- Sn5O10P2 (P-1), conduction electrons: HSE06 + SOC thermoelectric power (TEP) at 900 K with doping of 1e+18 per cubic centimetre -616 uV/K, thermoelectric power (TEP) at 900 K with doping of 1e+19 per cubic centimetre -418 uV/K, thermoelectric power (TEP) at 900 K with doping of 1e+20 per cubic centimetre -224 uV/K, thermoelectric power (TEP) at 900 K with doping of 1e+21 per cubic centimetre -70 uV/K
- Sr5BaS6 (C2/m), conduction electrons: r2SCAN + SOC thermoelectric power (TEP) at 900 K with doping of 1e+18 per cubic centimetre -639 uV/K, thermoelectric power (TEP) at 900 K with doping of 1e+19 per cubic centimetre -442 uV/K, thermoelectric power (TEP) at 900 K with doping of 1e+20 per cubic centimetre -248 uV/K, thermoelectric power (TEP) at 900 K with doping of 1e+21 per cubic centimetre -86 uV/K
- ordered Sr0.5Ca0.5S (R-3m), conduction electrons: HSE06 + SOC thermoelectric power (TEP) at 900 K with doping of 1e+18 per cubic centimetre -637 uV/K, thermoelectric power (TEP) at 900 K with doping of 1e+19 per cubic centimetre -439 uV/K, thermoelectric power (TEP) at 900 K with doping of 1e+20 per cubic centimetre -246 uV/K, thermoelectric power (TEP) at 900 K with doping of 1e+21 per cubic centimetre -89 uV/K
- AlVO4 (P-1), holes: r2SCAN + SOC (remark: The holes are so heavy that they may hop rather than move in bands, which the calculation assumes) thermoelectric power (TEP) at 900 K with doping of 1e+18 per cubic centimetre 791 uV/K, thermoelectric power (TEP) at 900 K with doping of 1e+19 per cubic centimetre 593 uV/K, thermoelectric power (TEP) at 900 K with doping of 1e+20 per cubic centimetre 394 uV/K, thermoelectric power (TEP) at 900 K with doping of 1e+21 per cubic centimetre 197 uV/K
- PtCa2O4 (Pbam), hole carriers: HSE06 + SOC thermoelectric power (TEP) at 900 K with doping of 1e+18 per cubic centimetre 781 uV/K, thermoelectric power (TEP) at 900 K with doping of 1e+19 per cubic centimetre 583 uV/K, thermoelectric power (TEP) at 900 K with doping of 1e+20 per cubic centimetre 385 uV/K, thermoelectric power (TEP) at 900 K with doping of 1e+21 per cubic centimetre 190 uV/K
- PdFeHf2Sb2 (I-42d), hole carriers: r2SCAN + SOC (remark: The undoped crystal's own electrons and holes change the coefficient by 10 μV/K or more up to 10¹⁹ per cm³ at 900 K, and the second set's often at heavier doping and lower temperature too. Those values hang on the gap, and on giving electrons and holes the same relaxation time. HSE06 gives these bands a gap of 1.20 eV) thermoelectric power (TEP) at 900 K with doping of 1e+18 per cubic centimetre 44 uV/K, thermoelectric power (TEP) at 900 K with doping of 1e+19 per cubic centimetre 574 uV/K, thermoelectric power (TEP) at 900 K with doping of 1e+20 per cubic centimetre 442 uV/K, thermoelectric power (TEP) at 900 K with doping of 1e+21 per cubic centimetre 247 uV/K
- WAl2Sr3O9 (P-3m1), hole carriers: HSE06 + SOC thermoelectric power (TEP) at 900 K with doping of 1e+18 per cubic centimetre 823 uV/K, thermoelectric power (TEP) at 900 K with doping of 1e+19 per cubic centimetre 625 uV/K, thermoelectric power (TEP) at 900 K with doping of 1e+20 per cubic centimetre 428 uV/K, thermoelectric power (TEP) at 900 K with doping of 1e+21 per cubic centimetre 240 uV/K
- L12 yttrium trialuminide (Pm-3m), conduction electrons: r2SCAN + SOC (remark: The undoped crystal's own electrons and holes change the coefficient by 10 μV/K or more up to 10²¹ per cm³ at 300 K, up to 10²¹ at 600 K and up to 10²¹ at 900 K, and the second set's often at heavier doping and lower temperature too. Those values hang on the overlap, and on giving electrons and holes the same relaxation time. r2SCAN can close a real gap. HSE06 gives these bands no gap) thermoelectric power (TEP) at 900 K with doping of 1e+18 per cubic centimetre -1 uV/K, thermoelectric power (TEP) at 900 K with doping of 1e+19 per cubic centimetre -1 uV/K, thermoelectric power (TEP) at 900 K with doping of 1e+20 per cubic centimetre -1 uV/K, thermoelectric power (TEP) at 900 K with doping of 1e+21 per cubic centimetre -1 uV/K